Simulation summary

According to RPBE, zirconium segregated at the Mo(110)∥Si-terminated 3C-SiC(111) coincidence interface (one impurity atom per 0.84 nm², near-coincidence match of 6:5 surface cells, in-plane rotation 19.5°, misfit accommodated by straining SiC 2.3% and 0.2%) (remark: not checked against measurements; an idealized interface, with no sites tried inside the SiC) has an E_seg,min (from a bulk Mo substitutional site, negative if bound) of -0.84 eV.
According to r²SCAN, Pt at the Σ5 (210)[001] symmetric tilt grain boundary in bcc Mo (substituting for Mo 1.0 Å from the boundary plane, one solute atom per 0.89 nm²) (remark: this method missed its lab check) has an energy of the segregated solute minus that of the solute on a substitutional site in bulk Mo of -1.13 eV.
At the RPBE level, Ge at the coincidence interface of Mo(110) with Ti-terminated TiN(111) (one solute atom per 0.98 nm², matched at 14:13 surface cells, rotated by 0.8°, TiN strained by 0.2% and -2.7%) (remark: not checked against measurements; an idealized interface, with no sites tried inside the TiN) shows an E_seg,min (from a bulk Mo substitutional site, negative if bound) of -0.58 eV.
According to r²SCAN, Pd solute atom at a CSL interface of Mo(110) and Ru(0001) (solute replaces Mo, solute–interface distance 1.2 Å, concentration 1 atom per 1.05 nm², surface meshes matched 15:16, azimuthal rotation 24.7°, epitaxial strains in Ru of 3% and 0.9%) (remark: not checked against measurements; an idealized interface, with no sites tried inside the Ru) has an energy of the segregated solute minus that of the solute on a substitutional site in bulk Mo of -0.48 eV.